DFT results

intermetallic Ca4Ag2ZnGa in R-3m, No. 166
functional: DFT (PBEsol)
bulk modulus: 42 GPa